Computed values

Crystal, Case, Theory, Remark, Nuclear quadrupole coupling constant C_Q of ⁷¹Ga [MHz], Quadrupolar asymmetry
low-density a-InGaZnO4 (ρ = 4.75 g/cm³), "Ga atom (bonded to 4 O; 3.93 Å from the defect) at an O vacancy holding two H (charge 0; as two H on metals; the missing O was bonded to 1 In, 1 Ga and 1 Zn; nearest metals Ga at 2.0 Å, Zn at 2.2 Å, In at 2.2 Å, Ga at 3.0 Å and Zn at 3.7 Å)", r2SCAN, such values missed their lab check; a learned potential made the glass, 27.4, 0.32